DFT results

Calculations on oxygen vacancy near the HfSiO4/Si(001) interface (7.1 Å into the amorphous HfSiO4 from interface 1, the upper (001) face of Si against HfSiO4, total charge 0, reaction: the O vacancy + H2 → 2 H on its cations) with HISS (remark: one path at one site in one model; not checked against measurements) yield a formation energy of the initial state from the neutral site and gas-phase H2 of -0.20 eV, an ETS − E(site⁰) − E(H2, gas) of 0.50 eV and a final-state energy relative to the isolated neutral site and gas-phase H2 of -0.89 eV.